Simulation summary

Calculations on an N atom (bonded to 2 C and Zr) of intact adsorbed ZrCp(NMe2)3 on bare non-crystalline InGaZnO$_4$ (adsorbate coverage of 0.86 per nm²) with r2SCAN ΔSCF on r2SCAN+rVV10 geometries (remark: not checked against measurements; one small patch, and a learned potential made the glass; at best metastable, as a reacted form is lower) yield a ΔE$_B$(N 1s) vs. gas-phase CpZr[N(CH3)2]3 (N bonded to 2 C and Zr) of 0.44 eV, an initial-state part of the N 1s shift (relative to N bonded to 2 C and Zr in gaseous ZrCp(NMe2)3) of 1.49 eV and a final-state (screening) part of the N 1s shift (relative to N bonded to 2 C and Zr in gaseous ZrCp(NMe2)3) of -1.05 eV. With RPBE//rev-vdW-DF2, we obtain for the reaction H$_2$O* + Cl* → HCl* + OH* on Al-terminated Al$_3$Ta(110) (remark: not checked against measurements) a surface reaction energy ΔE, each adsorbate in its own cell of 0.42 eV. Calculations on a shorted ferroelectric capacitor of (001)-oriented ZrO$_2$ (space group Pca2_1) with NiO$_2$-terminated LaNiO$_3$(001) electrodes (8 cation planes thick, cubic perovskite LaNiO3 strained to fit the film, abrupt single-domain model, polarization counted from cubic fluorite) with spin-polarized r2SCAN+rVV10 on geometries relaxed without spin (remark: the same calculation in HSE06 missed its lab check; the electrode is strained by up to 5.7%; an electrode reconstructed; carriers spilled into the film in r2SCAN+rVV10, so barriers and fields reflect a pinned band edge, not the interface) yield an electron Schottky barrier height with polarization pointing away from the interface of 4.42 eV, an electron barrier Φ$_e$ at the interface with positive bound polarization charge of 4.10 eV, a hole SBH at the interface on the tail side of the polarization vector of 0.00 eV and a hole injection barrier at the electrode to which the polarization points of 0.32 eV. Calculations on H at an interstitial site in zincblende AlSb with HSE (remark: spin-orbit coupling matters here, and is left out) yield a trap level E$_t$ − E$_v$ (+/−) of 0.65 eV and a trap depth E$_c$ − E$_t$ (+/−) of 1.11 eV. Calculations on a C atom (in C3H5O; bonded to O and C, and to O of the surface) of reacted EtCOOH (split into C3H5O (on Ir and O) and OH (on Ir)) on Ir(111) with a quarter monolayer of O adsorbed at fcc hollows in a (2×2) pattern (adsorbate coverage of 0.98 per nm²) with PBEsol ΔSCF on r2SCAN+rVV10 geometries (remark: not checked against measurements; other products may be lower) yield a binding-energy shift of the C 1s photoelectron peak, vacuum-referenced by adding the adsorbate-free surface's work function, relative to C attached to 2 O and one C in gas-phase propanoic acid of -2.24 eV. With r2SCAN+rVV10, we obtain for the reaction O-Si(SiCl3)Cl2* + H → O-Si(SiCl3)Cl* + HCl (ligand's removal by a hydrogen atom; following O-H* + Si2Cl6 → O-Si(SiCl3)Cl2* + HCl; the grafted Si is bonded to one O of the surface; SiCl3 = trichlorosilyl) on α-cristobalite SiO$_2$(101) terminated by 4.9 non-geminal single silanol groups per nm² (1.63 nm² slab cell) (remark: not checked against measurements) an activation energy from the adsorbed state of 0.51 eV, a TS energy vs. separated reactants of 0.47 eV, an E$_a$,rev (from adsorbed products) of 0.60 eV and an overall energy barrier including desorption (largest rise from any state to a later one) of 0.51 eV. Calculations on TiBr$_4$ on OH/H-terminated Si(100)-(2×1), one of each per dimer, with the OH groups all on one side of the dimer row (molecular adsorption, coverage 0.85 nm⁻²) with r2SCAN+rVV10 yield a slab deformation energy of 0.22 eV, an adsorbate preparation energy of 0.56 eV, an interaction energy (E$_{int}$) of the distorted fragments, adsorbate and surface of -1.64 eV, a non-local van der Waals contribution to the adsorption energy of -0.45 eV, a ΔZPVE upon adsorption of 0.01 eV and a highest adsorbate harmonic frequency of 368 1/cm. Calculations on the gas-phase reaction Ru(CO)4(PH3) → Ru(CO)3(PH3) + CO with ωB97M-V//PBE0-D3(BJ) (remark: this method missed its lab check) yield a bond strength as the dissociation enthalpy at T = 298 K of 129.7 kJ/mol, a reaction Gibbs free energy at 298 K and 1 bar of 85 kJ/mol, a reaction Gibbs free energy at 500 K and 1 bar of 53 kJ/mol and a reaction Gibbs free energy at 700 K and 1 bar of 21 kJ/mol. With scalar-relativistic LDA, we obtain for a pair of neutral Cd and Re atoms in vacuum (energies in the center-of-mass system, collision at zero impact parameter, lowest state found) (remark: not checked against measurements) a turning-point distance for a collision energy of 300 eV of 0.973 Å, a turning-point distance for a collision energy of 1000 eV of 0.736 Å and a turning-point distance for a collision energy of 3000 eV of 0.542 Å. Calculations on the gas-phase reaction In(allyl) → In + allyl with ωB97M-V//PBE0-D3(BJ) (remark: not checked against measurements; spin-orbit coupling is treated only roughly) yield a bond strength as the dissociation enthalpy at T = 298 K of 181.3 kJ/mol, a reaction Gibbs free energy at 298 K and 1 bar of 147 kJ/mol, a reaction Gibbs free energy at 500 K and 1 bar of 123 kJ/mol and a reaction Gibbs free energy at 700 K and 1 bar of 100 kJ/mol. Calculations on the etch step NF3(g) → 3 F (each on 3 Ti) + N (on 3 Ti) (NF3 breaking its N-F bond) on bare Ti(0001) (1.19 nm² cell) with rev-vdW-DF2//r2SCAN+rVV10 (remark: not checked against measurements; its electronic state is in doubt; r2SCAN+rVV10's magnetism here may be an artefact) yield an activation energy from the adsorbed state of -0.06 eV, an E$_{TS}$ relative to the separated reactants of -0.38 eV, a reverse barrier of 16.90 eV and a max_(i<j) (E$_j$ − E$_i$) along the reaction path of 0.00 eV. With HSE, we obtain for a Ge2O≡Si• center near the interface of HfO$_2$/SiO$_2$ with Si$_{0.75}$Ge$_{0.25}$(001) coherently strained to Si (0.4 Å into the Si0.75Ge0.25 from interface 4, the lower (001) face of Si0.75Ge0.25 against SiO2, total charge -1, reaction: Si-H + H in a bond of the channel → bare Si + H2) (remark: one path at one site in one model; the bonds that change differ from those named; the products have a lower arrangement; this method missed its lab check) a reverse barrier of 0.67 eV and an energy of reaction (final minus initial state) of 0.85 eV.